[MoO(C6H5O7)(H2O)2] (solvent: water), distorted octahedral, doublet, ligand bound by 1 alcohol O and 2 carboxyl O, protonated at carboxyl O; ligand, in any protonation state: citrate | ωB97M-V/SMD//B3LYP-D4 with no outer waters | q_IAO(Mo) 1.79 e | IAO-based charge of coordinated citrate -1.71 e | IAO charge per coordinated H2O (avg.) 0.22 e | intrinsic atomic orbital (IAO) partial charge of the oxo ligand -0.51 e | highest IAO charge on any H atom 0.454 e | Mo spin population 0.97